DFT results

Within r2SCAN+D4, α-HfNI (orbitals: Hf I N) is found to have a N p-orbital character of the VBM in the freestanding monolayer of 21 %, a Hf s-projected share of the lowest unoccupied states of the isolated monolayer of 0.0 %, a Hf d character at the conduction band minimum of the free-standing monolayer of 99 %, an I s-projected share of the lowest unoccupied states of the isolated monolayer of 0.0 %, a proportion of iodine p states at the bottom of the conduction band of a free-standing single layer of 0.0 % and a N s-projected share of the lowest unoccupied states of the isolated monolayer of 0.0 %.